{"formula": "ZrNbCAs (11-20) surface", "sg": "P-3m1, trigonal", "case": "6.7 Å film", "xc": "BEEF-vdW", "remark": "doubtful: the differences between the cells may be largely numerical noise or rounding", "electron work function [eV]": 4.19}
{"formula": "CaNi2Pd2Ga6", "sg": "Amm2", "xc": "optB88-vdW", "remark": "doubtful: it includes the strain energy of another functional's geometry", "E_mix (ref. CaPd4Ga6 and CaNi4Ga6, both P-6m2) [meV atom⁻¹]": -2.819}
{"formula": "Sr5Cu2O8", "sg": "I4/mmm", "case": "neutral Sr vacancy (site 2 of 2), 45-atom cell, from the pure elements", "xc": "vdW-DF-cx", "remark": "doubtful: it includes the strain energy of another functional's geometry", "defect formation enthalpy ΔHf [eV]": 7.55}
{"formula": "SnGe8C", "sg": "Cm", "xc": "r2SCAN meta-GGA", "N(E) within ~0.4 eV of EF [states/eV per atom]": 0.077, "polycrystalline shear modulus in the Voigt-Reuss-Hill approximation [GPa]": 54.49, "E_Hill [GPa]": 131.9, "VRH Poisson's ratio": 0.210, "Vickers hardness (empirical model) [GPa]": 8.228, "longitudinal wave speed cL in a polycrystal [km s⁻¹]": 5.184}
{"formula": "NaMn3O6 (010) surface", "sg": "C2/m, monoclinic", "case": "16.9 Å film", "xc": "DFT (PBEsol)", "electron work function [eV]": 4.58}
{"formula": "K3ScTa2O9", "sg": "P-3m1, trigonal", "case": "neutral V_O (next to 2 Ta), 30-atom cell, from the pure elements", "xc": "DFT (PBEsol)", "defect formation enthalpy ΔHf [eV]": -0.11}
{"formula": "Co4B3", "sg": "C2/c, monoclinic", "case": "neutral Co_B (9-fold site), 42-atom cell, B-rich", "xc": "r2SCAN+rVV10", "remark": "doubtful: it includes the strain energy of another functional's geometry", "defect formation enthalpy ΔHf [eV]": 3.44}
{"formula": "stannite-type Cu2ZnSnS4", "case": "Hf_Sn, 1 in 4", "xc": "r2SCAN meta-GGA", "ΔE_sub [eV]": -2.99}